Compound & Space group & System & Method & Remark & Result \\
\hline
stibnite Sb2S3 & Pnma & As substituting for S (3-fold site), 1 in 24 & HSE06+D3(BJ) & doubtful: it includes the strain energy of another functional's geometry & substitution energy 1.92 eV \\
Au3Sn2Sb & C2/c & (010) surface, 8.5 Å film & r2SCAN+D3(BJ)-ATM & - & work function 4.51 eV \\
Co2 Ni5 Pd2 & - & (100) slab, around 10 Å in thickness, indices relative to the ordered structure's axes & PBEsol & - & work function 4.56 eV \\
Mg4IrRhSn2 & P-6m2 & Co substituting for Rh, 1 in 4 & OFR2 & - & density of states within about 0.4 eV of the Fermi level 0.424 states/eV per atom \\
cubic Ni7 Pd1 & Fm$\bar{3}$m & neutral nickel on the palladium site, supercell size: 32 atoms & r2SCAN & - & mean outward shift of the defect site's first shell of neighbours -0.044 Å; largest shift of a host atom 0.044 Å \\
Cu3Au-type PtNi$_3$ & - & substitutional copper impurity at the platinum site, 1 of 8 replaced & r2SCAN & doubtful: the cells may be in different spin or electronic states, so their differences needn't come from the stated change & substitution energy 0.53 eV \\
monoclinic Mo5 Ti3(0 1 0) surface & C2/m & 11.2 Å thin film & PBEsol & - & surface energy 2.60 J/m2 \\
Zr2Ta2WC5 & C2/m & (100) surface, 4.6 Å film & HSE06 & - & work function 4.76 eV \\
monoclinic Cs2 S1 Te2 Zn2(0 1 0) surface & C2/m & 11.0 Å thin film & LDA & - & electron affinity 2.70 eV \\
Sr2RhGa & R3m & - & r2SCAN & - & volume 33.0 Å³/atom \\
orthorhombic Ca2 Cl5 Rb1(1 0 0) surface & Immm & 8.4 Å thin film & PBEsol & - & electron affinity 2.02 eV \\
Sr3CaS4 & P4/mmm & (110) surface, 11.8 Å film & HSE06 & - & computed band gap 3.52 eV \\